Computed values

1. Ba2CuF6 (barium copper fluoride) [Cmce, orthorhombic]: r2SCAN+U+rVV10 formation energy -3.48 eV per atom